When zinc-blende cadmium sulfide (F-43m) is calculated with MGGAC, the calculated smallest direct gap is 2.113 eV. Experimentally, it has a band gap of 2.4 eV (zincblende, 300 K, direct).

We ran GLLB-SC on wolframite-type scandium tantalate (biaxial ε_∥ = +0.75%, (010) plane) and found that its calculated smallest direct gap is 6.822 eV.

When zinc-blende gallium arsenide (under uniaxial strain of +3.6% in the [111] direction, other dimensions fixed) is calculated with HSE06, the calculated smallest direct gap is 0.968 eV, the energy relative to the unstrained cell is 13.03 meV/atom and the uniaxial stress, positive in tension is 5.052 GPa. In the lab, unstrained GaAs (sphalerite, F-43m) shows a band gap of 1.42 eV (298 K).

We ran optPBE-vdW on krypton (Kr) (Pm-3n) (at 6 GPa) and found that its calculated smallest direct gap is 7.121 eV. In experiments on Kr (solid, Fm-3m) at ambient pressure, the band gap is 11.6 eV (single crystal).

When CaNa2SiSTe3 (Cm) (lattice parameters set to CaAg2SiSTe3 values) is calculated with evGW@r²SCAN, the calculated smallest direct gap is 3.822 eV.

We ran PBEsol on In5GaP5As (P3m1) (remark: doubtful: the gap is so narrow that the bands may be crossed or inverted) and found that its calculated smallest direct gap is 0.129 eV.

When Cd3Zn3S5Te (P3m1) is calculated with HSE06, the calculated smallest direct gap is 0.470 eV.

We ran DD-r²SCANH on Al3BNP3 (Cm) (at 4 GPa) and found that its calculated smallest direct gap is 1.152 eV.